| Crystal | Functional | Remark | Harmonic-oscillator adsorption free energy at 10 Pa, 200 °C [eV] | Harmonic-oscillator adsorption free energy at 10 Pa, 300 °C [eV] | Harmonic-oscillator adsorption free energy at 10 Pa, 400 °C [eV] |
|---|---|---|---|---|---|
| adsorbed Co(CO)$_4$ on Si-terminated CoSi$_2$(111) | rev-vdW-DF2 | this method missed its lab check on binding energies | -0.36 | -0.06 | 0.25 |